Q: What does LDA+SOC give for RuPt2 in Cmcm?
A: The computed band gap is 0.00 eV.

Q: What does HSE06 give for RbCrS2 in R3m (-2% biaxial strain in the (10-10) plane)?
A: The computed band gap is 2.43 eV.